DFT results

| Crystal | Symmetry | System | Theory | Remark | Result |
|---|---|---|---|---|---|
| splitting of CCCCC* into co-products CCC* and C2* on the (211) face of rhodium | - | - | harmonic transition-state theory on r2SCAN+rVV10//rev-vdW-DF2 | the same calculation in rev-vdW-DF2 missed its lab check on barriers; the slab's lower magnetic state isn't used | log10 of the forward rate coefficient in s⁻¹ at 200 °C 2.9; log10 of the forward rate coefficient in s⁻¹ at 300 °C 4.7; log10 of the forward rate coefficient in s⁻¹ at 400 °C 6.1; common logarithm of the rate constant of the back reaction in s⁻¹ per site, at 300 °C and unit coverages -3.3 |
| gaseous Fe(PF3)2⁺ | - | cation of: bis(trifluorophosphine)iron | ωB97M-V//ωB97X-D3(BJ) | - | spin multiplicity of the ground state 4 |
| 5-cation-layer unsupported (110) slab of polar Pmn2_1 HfO2 | - | -3% biaxially strained bare slab, indexed to a 3.4 × 5.1 × 3.8 Å cell | r2SCAN+rVV10 | not checked against measurements; the k-mesh can miss a band edge | electron affinity (EA) based on the bulk conduction band edge, averaged over the top and bottom surfaces 2.80 eV |
| β-Si3N4(0001) surface with 6.0 NH2/nm² and 6.0 NH/nm² | - | reaction N-SiH2(NEt2)* + NH3 → N-SiH2(NH2)* + HNEt2 (co-reactant's ligand exchange; following N-H* + SiH2(NEt2)2 → N-SiH2(NEt2)* + HNEt2; the grafted Si is bonded to one NH of the surface), 1.50 nm² simulation cell | transition-state theory on r2SCAN+rVV10 | this method missed its lab check on barriers | log10 of the rate constant in s⁻¹ from the adsorbed state at 300 °C 0.4; log10 of the rate constant in s⁻¹ from the adsorbed state at 400 °C 2.1 |
| polar orthorhombic ZrO2 with both Sn substitution (6.25% of cation sites) and uncompensated O-site vacancies (1.56% of O sites) | - | fully relaxed, one Zr30Sn2O63 SQS, uniform shift-across (SA) switching path through Pbcm, O passing through the cation planes | HSE06 on r2SCAN+rVV10 geometries | not checked against measurements | ferroelectric switching energy barrier 154.8 meV per formula unit |
| peroxo defect of charge +2 arising from hole self-trapping in noncrystalline In-Zn oxide (In:Zn molar ratio 1:2) | - | on atoms within a few Å of an O site at the top of the valence band, originally bonded to Zn at 1.92 Å, Zn at 1.94 Å, In at 2.09 Å, Zn at 2.10 Å | HSE06 (relaxed in HSE06) | a learned potential made the glass; not checked against measurements, and a related check on crystals missed; one site in one model | U_eff -0.55 eV |
| orthorhombic gold lead phosphide (Au2PbP2) | Cmcm | relaxed using the r2SCAN functional, a the shortest axis and b the longest | LAK + Boltzmann transport with a constant mean free path | the same calculation in r2SCAN missed its lab check | ordinary RH at 295 K (H ∥ a, low-field limit, negative if electron-like) 2.31 ×10⁻¹⁰ m³/C; 295 K ordinary Hall coeff. (low field, B along b, − for electrons, + for holes) -1.02 ×10⁻¹⁰ m³/C; ordinary weak-field Hall coefficient at 295 K with the field along the c axis (negative for electron-like carriers) 1.33 ×10⁻¹⁰ m³/C; low-field ordinary Hall constant at 295 K, averaged over field directions (positive if hole-like) 0.871 ×10⁻¹⁰ m³/C |
| reaction AlH(CH3)2I* + Cu* → AlH(CH3)I* + Cu(CH3)* on Al-terminated θ-CuAl2(001) | - | - | harmonic transition-state theory on RPBE//rev-vdW-DF2 | the surface itself rearranges; the saddle is only one stage's, and another may be higher; DFT didn't follow the whole path | log10 k_fwd (s⁻¹ per site, unit coverages) at 200 °C 6.8; log10 k_fwd (s⁻¹ per site, unit coverages) at 300 °C 7.7; log10 k_fwd (s⁻¹ per site, unit coverages) at 400 °C 8.4 |
| low-density a-InGaZnO4 model with ρ = 5.24 g·cm⁻³ | - | O atom (bonded to 2 Ga and 1 Zn; 2.44 Å from the defect) at an O vacancy holding one H (charge -1; as H on metal; the missing O was bonded to 2 In and 2 Zn; nearest metals In at 1.7 Å, Zn at 1.8 Å, In at 2.1 Å, Zn at 2.3 Å and Ga at 3.4 Å) | r2SCAN | such values missed their lab check; a learned potential made the glass; it may ionize in a larger cell; metals trap two of the electrons, and in HSE06 such forms are almost never as stable as charge +1 | ¹⁷O NMR quadrupolar coupling parameter C_Q 6.01 MHz; asymmetry parameter η of the electric field gradient tensor 0.39 |
| reaction CuF2⁺(g) → CuF⁺(g) + F(g) | - | - | ωB97M-V//ωB97X-D3(BJ) | not checked against measurements; a ground state's spin is unsure | 0 K dissociation energy 1.01 eV |
| amorphous In-Ga-Zn-O (In:Ga:Zn = 1:1:4) | - | Zn atom (bonded to 4 O; 3.54 Å from the defect) at an O vacancy holding two H (charge 0; as two H on metals; the missing O was bonded to 1 In and 3 Zn; nearest metals Zn at 1.9 Å, Zn at 2.1 Å, Zn at 2.3 Å, In at 2.6 Å and Zn at 3.1 Å) | HSE06 on r2SCAN geometries | such values missed their lab check; a learned potential made the glass | ⁶⁷Zn quadrupole coupling C_Q (eQV_zz/h) 30.3 MHz |
| cubic boron nitride | - | Si substitutional on B (SiB), charge state +1 | PBEsol | - | Si self-force constant (same in all directions) 46.7 eV/Å² |
| OH-terminated amorphous Al2O3 (7.2 OH nm⁻²) | - | MoCl5 adsorbed on a full inhibitor layer of dichlorodimethylsilane (bound by SiMe2Cl2 + H* → SiC2H6Cl* + HCl; 3.6 per nm²), 1.11 nm² periodic slab model | rev-vdW-DF2//r2SCAN+rVV10 | not checked against measurements; one patch of a glass that a learned potential made; the slab has a lower form | energy change on adsorption of the intact molecule (negative if bound) -0.47 eV |
| zinc-blende SiGe | F-43m | pair made of interstitial H and interstitial H (H(i)–H(i)), atomically ordered alloy, global-minimum geometry for each charge state q | DD-r2SCAN | not checked against measurements | lowest eigenvalue of the elastic dipole tensor in charge state 0 (positive for lattice expansion) 2.7 eV; intermediate eigenvalue of the elastic dipole tensor in charge state 0 (positive for lattice expansion) 3.0 eV; highest principal component of the elastic dipole tensor, P_max (charge state 0, positive for expansion of the host) 3.0 eV |
| adsorbed aluminum cluster of 5 atoms on single-layer WSe2 | - | unreacted adsorbed state | PBEsol | the same calculation in r2SCAN+rVV10 missed its lab check | energy of the heaped or upright form less the flat-lying form -0.33 eV |
| bare Ru(0001) | - | reaction HfCp(NMe2)3 → C11H22HfN3* + H* (by C-H scission; HfCp(NMe2)3 = (cyclopentadienyl)tris(dimethylamido)hafnium) at a full inhibitor layer of trimethoxy(propyl)silane (bound by Si(nPr)(OMe)3 → SiC6H15O3* + ½ H2; 1.9 per nm²), 1.57 nm² cell | rev-vdW-DF2//r2SCAN+rVV10 | not checked against measurements; an unconfirmed saddle; the inhibitors move aside, over an unknown barrier | transition-state energy relative to the separated reactants 1.24 eV; energy barrier with respect to the adsorbed state 1.89 eV; shift of the transition-state energy by the inhibitor, inhibited less uninhibited surface, each at its best site 3.57 eV |
| the gas-phase protolysis NbCl5 + H2O2 → Nb(OOH)Cl4 + HCl | - | - | ωB97X-D3(BJ) | - | molar reaction entropy ΔrS at T = 298 K and p = 1 bar -17.0 J/(mol K); zero-point energy correction to the reaction enthalpy -6.7 kJ/mol |
| gaseous SnH3(OH)⁻ | - | doublet, anion of: trihydrido(hydroxo)tin | ωB97X-D3(BJ) | the ion is at best metastable | shortest central atom–ligand distance d(Sn–H) 1.746 Å; longest Sn(center)–H(ligand) distance 1.850 Å; Sn–O separation 2.146 Å; θ_min(H–Sn–H) 96 degrees; widest H–Sn–H angle 102 degrees; minimum H-Sn-O angle 93 degrees |
| Pb2ZrTiO6 | R3m | Cu on Pb's site, on the 3a site with 9 O neighbours at a mean 2.77 Å, in the growth that favours it most, with chemical potentials relative to the elements of -0.47 eV for Cu and -1.39 eV for Pb | r2SCAN with HSE06 band edges | not checked against measurements | formation energy in the +1 charge state with the Fermi level at the valence band maximum -0.06 eV; formation energy in the 0 charge state with the Fermi level at the valence band maximum 0.97 eV; formation energy in the -1 charge state with the Fermi level at the valence band maximum 3.13 eV; defect formation energy E^f for a mid-gap Fermi level 0.97 eV |
| dissociative electron attachment to gas-phase InBr3(CO) yielding InBr2(CO)⁻ + Br | - | - | CCSD(T)//ωB97X-D3(BJ) | not checked against measurements | minimum energy thermochemically required for the reaction at 0 K -0.01 eV |
| TaCl3(OCH2CF3) + Cl⁺ + 2e⁻ channel in the electron ionization of gas-phase TaCl4(OCH2CF3) | - | - | PBE0-D3(BJ)//ωB97X-D3(BJ) | not checked against measurements | minimum energy thermochemically required for the reaction at 0 K 16.84 eV |
| the gas-phase reaction Ag(hfac)(PMe3) → Ag(hfac) + PMe3 | - | hfac: hexafluoroacetylacetonato | a collision-limit estimate on ωB97M(2)//PBE0-D3(BJ) | not checked against measurements | upper-limit estimate of log10(k∞ / s⁻¹) at T = 200 °C -1.1; upper-limit estimate of log10(k∞ / s⁻¹) at T = 300 °C 2.2; upper-limit estimate of log10(k∞ / s⁻¹) at T = 400 °C 4.6 |
| the gas-phase dissociative electron attachment e⁻ + HCOCl → ClCO⁻ (as loosely held pieces) + H | - | - | CCSD(T)//ωB97X-D3(BJ) | not checked against measurements | minimum energy thermochemically required for the reaction at 0 K 0.40 eV |
| Sc-substituted wurtzite GaN (50% of all cation sites) with neighboring c-plane cation layers filled one by one | - | relaxed lattice, Ga24Sc24N48 simulation cell, single ferroelectric domain | LDA | not checked against measurements | elastic constant C11 275 GPa; elastic constant C12 123 GPa; elastic constant C13 127 GPa; elastic constant C33 243 GPa; elastic constant C44 56 GPa |
| near-interface V_O, SiO2 on Si-strained Si0.75Ge0.25(001) | - | 0.9 Å into the Si0.75Ge0.25 from interface 1, total charge 0, reaction: Si-Si + HF → Si-F + H-Si | HISS | one path at one site in one model; not checked against measurements | ETS − E(site⁰) − E(HF, gas) 1.00 eV; relative energy of the final state (zero: separated neutral site and HF gas molecule) -1.67 eV |
| m-ZrO2 (001) slab in vacuum (P21/c, 6 cation layers) | - | surface loading of 2 H2O for every 27 Å² of each face | PBEsol on r2SCAN+rVV10 geometries | the same calculation in r2SCAN+rVV10 missed its lab check | specific surface energy (mean of both faces, relative to the crystal and free H2O at 0 K) -0.1 J/m2; binding energy per adsorbed H2O relative to the pristine film (negative for favorable binding) -1.411 eV |
| cubic W (tungsten) | Im-3m | - | RPBE on rescaled r2SCAN geometries | not checked against measurements | ballistic conductance per cross-sectional area of the bulk crystal for [1-21] transport at 300 K 0.855 ×10¹⁵ S/m² |
| amorphous indium-zinc oxide (1:3 In:Zn) | - | Zn atom (bonded to 4 O; 3.62 Å from the defect) at an O vacancy (charge 0; the missing O was bonded to 1 In and 3 Zn; nearest metals Zn at 1.7 Å, Zn at 1.9 Å, In at 2.2 Å, Zn at 2.4 Å and Zn at 3.1 Å) | HSE06 on r2SCAN geometries | such values missed their lab check; a learned potential made the glass; it may ionize in a larger cell; the sign means little, as η is near 1 | ⁶⁷Zn quadrupole coupling C_Q (eQV_zz/h) -16.0 MHz |
| Ar–As pair (neutral atoms, isolated) | - | lowest state identified, atoms colliding head-on, vs. initial relative kinetic energy | scalar-relativistic MP2 | not checked against measurements | minimum internuclear distance at a collision energy of 1000 eV 0.523 Å |
| Σ21 (4-21)[11-2] symmetric tilt grain boundary in diamond-cubic Ge | - | - | HSE06 | from thin grains and few k-points, so it can be tenths of an eV off | calculated band-gap energy 0.64 eV; EHO − E_VBM(bulk) -0.14 eV; lowest unoccupied level relative to the bulk conduction band minimum -0.21 eV |
| CH2CH2I on CH2CHCH2-precovered Mo(110) (2.7 CH2CHCH2/nm²) | - | periodic surface cell of 1.12 square nanometres | optB88-vdW//rev-vdW-DF2 | the same calculation in rev-vdW-DF2 missed its lab check on clean surfaces | formation energy w.r.t. CH4(g) + HI(g) + H2(g) 0.82 eV |
| fluorine substituting for oxygen in amorphous indium gallium oxide with In:Ga = 2:1 | - | O site, originally CN = 3 with r(O–Ga) = 1.86, 1.94 Å and r(O–In) = 2.26 Å, EC − EF = 0, w.r.t. ½F2 and ½O2 | DD-PBE0 | a learned potential made the glass; not checked against measurements; one site in one model; includes a lasting rearrangement of the glass | E_form, charge state -1 1.16 eV |